First-principles data

PBE0-D3(BJ)//ωB97X-D3(BJ) predicts that TaF4(NCO) → TaF3(NCO) + F (gas phase) (remark: not checked against measurements) has a bond dissociation energy (BDE) at 0 K of 5.82 eV. r²SCAN-D4//ωB97X-D3(BJ) predicts that the gas-phase dissociation Zn(NEtMe)2 → Zn(NEtMe) + NEtMe (remark: not checked against measurements) has a bond dissociation energy (BDE) at 0 K of 2.84 eV. B2GP-PLYP-D3(BJ)//ωB97X-D3(BJ) gives the gas-phase dissociation SiH3(NMe2) → SiH3 + NMe2 (remark: not checked against measurements) a bond dissociation energy (BDE) at 0 K of 3.79 eV. r²SCAN-D4//ωB97X-D3(BJ) predicts that the gas-phase dissociation RuCp(dmpd) → RuCp + dmpd (dmpd: 2,4-dimethylpentadienyl) (remark: not checked against measurements) has a bond dissociation energy (BDE) at 0 K of 5.08 eV. B2GP-PLYP-D3(BJ)//ωB97X-D3(BJ) gives the gas-phase dissociation MoCp(CO)(NO) → Mo(CO)(NO) + Cp (remark: not checked against measurements; the double hybrid and the other functionals disagree; a ground state's spin is unsure; spin-contaminated) a bond dissociation energy (BDE) at 0 K of 5.63 eV. ωB97M-V//ωB97X-D3(BJ) predicts that SnF2(OH)(g) dissociating to SnF2(g) and OH(g) (remark: not checked against measurements) has a bond dissociation energy (BDE) at 0 K of 1.57 eV. PBE0-D3(BJ)//ωB97X-D3(BJ) predicts that SnH(OH)3(g) dissociating to SnH(OH)2(g) and OH(g) (remark: not checked against measurements) has a bond dissociation energy (BDE) at 0 K of 3.75 eV. PBE0-D3(BJ)//ωB97X-D3(BJ) gives the gas-phase dissociation Re(OH)2 → Re(OH) + OH (remark: not checked against measurements; a ground state's spin is unsure) a bond dissociation energy (BDE) at 0 K of 4.53 eV. CCSD(T)//ωB97X-D3(BJ) gives RuH2(CO)2 → RuH(CO)2 + H (gas phase) (remark: not checked against measurements) a bond dissociation energy (BDE) at 0 K of 3.02 eV. PBE0-D3(BJ)//ωB97X-D3(BJ) predicts that the B + OH dissociation channel of the isolated B(OH) molecule (remark: not checked against measurements) has a bond dissociation energy (BDE) at 0 K of 6.67 eV. B2GP-PLYP-D3(BJ)//ωB97X-D3(BJ) predicts that the gas-phase dissociation Zr(CF3)(OMe)3 → Zr(OMe)3 + CF3 (remark: not checked against measurements) has a bond dissociation energy (BDE) at 0 K of 3.25 eV. ωB97M-V//ωB97X-D3(BJ) gives SnCl4(NH3)(g) dissociating to SnCl4(g) and NH3(g) (remark: not checked against measurements) a bond dissociation energy (BDE) at 0 K of 0.61 eV. PBE0-D3(BJ)//ωB97X-D3(BJ) gives RhCl(CO)2(g) dissociating to RhCl(CO)(g) and CO(g) (remark: not checked against measurements; a ground state's spin is unsure) a bond dissociation energy (BDE) at 0 K of 1.93 eV. B2GP-PLYP-D3(BJ)//ωB97X-D3(BJ) gives the gas-phase dissociation Si(allyl)Me3 → Si(allyl)Me2 + CH3 (remark: not checked against measurements) a bond dissociation energy (BDE) at 0 K of 3.83 eV. r²SCAN-D4//ωB97X-D3(BJ) predicts that the gas-phase dissociation SnF4(NHMe2) → SnF4 + HNMe2 (remark: not checked against measurements) has a bond dissociation energy (BDE) at 0 K of 1.49 eV. ωB97M-V//ωB97X-D3(BJ) gives CoCl3 → CoCl2 + Cl (gas phase) (remark: not checked against measurements) a bond dissociation energy (BDE) at 0 K of 1.61 eV. ωB97M-V//ωB97X-D3(BJ) gives MnI(CO)5(g) dissociating to MnI(CO)4(g) and CO(g) (remark: not checked against measurements) a bond dissociation energy (BDE) at 0 K of 1.22 eV. r²SCAN-D4//ωB97X-D3(BJ) predicts that the gas-phase dissociation OMCTS → C8H23O4Si4 (SMILES [CH2][Si]1(C)O[Si](C)(C)O[Si](C)(C)O[Si](C)(C)O1) + H (parent molecule: octamethylcyclotetrasiloxane) (remark: not checked against measurements) has a bond dissociation energy (BDE) at 0 K of 4.14 eV. PBE0-D3(BJ)//ωB97X-D3(BJ) gives the gas-phase dissociation B(vinyl)3 → B(vinyl)2 + C2H3 (remark: not checked against measurements) a bond dissociation energy (BDE) at 0 K of 4.34 eV. ωB97M-V//ωB97X-D3(BJ) gives gas-phase CF homolysis to C and F (remark: not checked against measurements) a bond dissociation energy (BDE) at 0 K of 5.74 eV. ωB97M-V//ωB97X-D3(BJ) predicts that the gas-phase dissociation AlH2I → AlHI + H (remark: not checked against measurements) has a bond dissociation energy (BDE) at 0 K of 3.54 eV. B2GP-PLYP-D3(BJ)//ωB97X-D3(BJ) gives the gas-phase dissociation WMe4 → WMe3 + CH3 (remark: not checked against measurements) a bond dissociation energy (BDE) at 0 K of 3.00 eV. r²SCAN-D4//ωB97X-D3(BJ) gives the gas-phase dissociation SiMeCl3 → SiMeCl2 + Cl (remark: not checked against measurements) a bond dissociation energy (BDE) at 0 K of 4.68 eV. ωB97M-V//ωB97X-D3(BJ) predicts that the gas-phase dissociation MoCpF2 → MoCpF + F (remark: not checked against measurements; a ground state's spin is unsure) has a bond dissociation energy (BDE) at 0 K of 4.81 eV. PBE0-D3(BJ)//ωB97X-D3(BJ) predicts that Rh(CO)(PH3)(g) dissociating to Rh(CO)(g) and PH3(g) (remark: not checked against measurements) has a bond dissociation energy (BDE) at 0 K of 1.46 eV. CCSD(T)//ωB97X-D3(BJ) gives the gas-phase dissociation AsH2(OtBu) → AsH2 + OtBu (remark: not checked against measurements) a bond dissociation energy (BDE) at 0 K of 2.87 eV. B2GP-PLYP-D3(BJ)//ωB97X-D3(BJ) predicts that GeF3(NH2)(g) dissociating to GeF3(g) and NH2(g) (remark: not checked against measurements) has a bond dissociation energy (BDE) at 0 K of 3.87 eV. B2GP-PLYP-D3(BJ)//ωB97X-D3(BJ) predicts that BO2 → BO + O (gas phase) (remark: not checked against measurements) has a bond dissociation energy (BDE) at 0 K of 5.41 eV. B2GP-PLYP-D3(BJ)//ωB97X-D3(BJ) predicts that SiCl(NH2)3 → Si(NH2)3 + Cl (gas phase) (remark: not checked against measurements) has a bond dissociation energy (BDE) at 0 K of 5.05 eV. ωB97M-V//ωB97X-D3(BJ) predicts that CH2FI → CH2I + F (gas phase) (remark: not checked against measurements) has a bond dissociation energy (BDE) at 0 K of 4.63 eV. r²SCAN-D4//ωB97X-D3(BJ) gives the gas-phase dissociation OsMe3 → OsMe2 + CH3 (remark: not checked against measurements) a bond dissociation energy (BDE) at 0 K of 2.59 eV. PBE0-D3(BJ)//ωB97X-D3(BJ) predicts that the gas-phase dissociation Se(NMe2)(OH) → Se(NMe2) + OH (remark: not checked against measurements) has a bond dissociation energy (BDE) at 0 K of 2.48 eV.